Simulation summary

HSE06 gives interstitial H next to interstitial O in bixbyite In2O3 [Ia-3] (charge 0, spin 1/2, about C1 symmetry, nucleus: In with 6 O at 2.17 to 2.24 Å, 2.64 Å from the atom with the most spin) (remark: this charge is never the stable one) a quadrupolar coupling constant CQ of ¹¹⁵In of 166 MHz, an EFG asymmetry parameter η of 0.18, a Voronoi spin population of the atom of -0.004 electrons, a s-projected spin magnetization within the atom's PAW sphere of -0.002 electrons and a spin-up minus spin-down p occupation in the atom's PAW sphere of -0.003 electrons.